At the PBEsol level, the CsLaCu₂OI₄(001) surface [#10] (alt. termination) shows a surface energy γ of 0.0 J m⁻². At the r2SCAN level, Hf2Al4Si2C7 [R-3m] shows a K0 of 200 GPa. According to r2SCAN+rVV10, In₄Ga₃O₉(AsO₄) [#148] has a K0 of 175 GPa. At the r2SCAN+rVV10 level, CdIn₂ZrS₆ [#141] shows a net magnetization of 0.0 μ_B/atom. At the r2SCAN level, YZr₄N₆ [#63] shows a crystal density of 6.36 g/cm³, a signed distance to the hull of all other phases (positive above) of -22 meV per atom, a cohesive energy (E_coh) of 6.97 eV per atom and a N(EF) of 0.11 per eV per atom. At the r2SCAN level, Pr₂TeSe₂ [#62] shows a heat of formation of -2.1 eV per atom. According to HSE06 with spin-orbit coupling, kesterite-type Cu₂ZnSiTe₄ has a difference between the direct and fundamental band gaps (HSE06+SOC) of 0.17 eV and a HSE06 band gap reduction due to spin-orbit coupling of 0.22 eV. At the r2SCAN+U level, CuBe₃AlO₅ [#166] shows a mean atomic volume of 8 Å^3/atom. At the HSE06 level, ZnBe₄O₅ [#36] shows a theoretical direct band gap of 6.70 eV. According to r2SCAN+rVV10, the Sr₂MgO₂Cl₂(001) surface [#139] has a surface energy γ of 0.3 J m⁻². At the r2SCAN level, WTcIr₂ [#63] shows a crystal density of 19.14 g/cm³, a signed distance to the hull of all other phases (positive above) of -50 meV per atom, a cohesive energy (E_coh) of 7.50 eV per atom and a N(EF) of 0.49 per eV per atom. At the r2SCAN level, the La₂Th₃CN₄(10-110) surface [#166] (remark: on (1 0 −1 10), N next to La and Th, H to N) shows a r²SCAN co-adsorption energy of adjacent NH₃ fragments of -1.08 eV. According to HSE06, K₂Mo₂O₇ [#2] has a theoretical direct band gap of 4.87 eV and a theoretical Eg (with SOC) of 4.86 eV. According to r2SCAN+rVV10, LiAg₃Se₂ [#4] has a heat of formation of -0.4 eV per atom. According to HSE06, Mg₃V₂O₈ [#212] has a theoretical direct band gap of 5.19 eV, a crystal density of 3.51 g/cm³ and a signed distance to the hull of all other phases (positive above) of 13 meV per atom. Measurements on Mg3V2O8 (Cmce) find an optical gap of 3.85 eV (fundamental absorption boundary, optical absorption). Measurements on Mg3V2O8 (orthorhombic, Cmce) find a density of 3.473 g/cm³ (calculated from unit cell, X-ray). At the r2SCAN+U, with Sm³⁺ and U = 5 eV level, Sm4Cd2PdPtO12 [P-1] (U: 5, valence: 3) shows a r2SCAN+U energy of the highest occupied 4f state of -4.0 eV and a position of the lowest unoccupied 4f level (r2SCAN+U) of 2.1 eV. According to r2SCAN, the Ti₂CSe₂(0001) surface [#164] has a WF of 5.7 eV. According to PBEsol (on a learned potential's structures, which DFT didn't relax again where its forces were small, with any size correction from that potential's own relaxations), Na₂AgSbO₄ [#13] (ion: O, by: vacancy, directions: 1) has an activation energy for oxygen migration by the vacancy mechanism along the most favourable path of 0.75 eV. At the r2SCAN level, Sc₅Ta₂N₈ [#71] shows a net magnetization of 0.0 μ_B/atom. According to r2SCAN, SrCoAs [#198] has a mean atomic volume of 23 Å^3/atom. According to r2SCAN, RbInO₂ [#61] has a heat of formation of -1.7 eV per atom. According to r2SCAN, against HSE06's band edges, interstitial H in Hf2TiSnO8 [P2] has an EC − ED of 0.89 eV, a depth of the defect's deepest level from the nearer band edge of 0.89 eV and an E_f(H_i⁺) at the VBM referenced to H₂(g) of -2.43 eV. According to r2SCAN, FeOsIrGe [#216] has a mean atomic volume of 14 Å^3/atom. According to r2SCAN+rVV10, the ordered Mg₁.₅Cd₀.₅RhCuSb₂(10-1) surface [#6] has a surface energy γ of 1.2 J m⁻². According to r2SCAN, Mo₄Sb₂O₁₇ [#2] (element: O) has an energy to create one oxygen vacancy on a crystal facet of 1.99 eV. According to r2SCAN, LiTb₄Ni [#124] (remark: 4f moments left out; the magnetic order is undecided) has a net magnetization of 0.2 μ_B/atom. According to r2SCAN, the 211 MAX phase V₂AlC(20-21) surface has a surface energy γ of 2.4 J m⁻². At the r2SCAN level, MoSi [#129] shows a net magnetization of 0.0 μ_B/atom. At the r2SCAN level, the Sr₂Pd₂Zn(112) surface [#71] shows a surface energy γ of 0.7 J m⁻². At the r2SCAN level, WMnFeAl [#216] shows a modulus of rigidity (G) of 165 GPa and a Young's modulus of 409 GPa. According to r2SCAN+U, the WO₂(011) surface [#33] (remark: may be polar) has a surface energy γ of 1.7 J m⁻². At the HSE06 level, Ca3TeO6 [R3] shows a theoretical direct band gap of 5.56 eV and a theoretical Eg (with SOC) of 5.26 eV.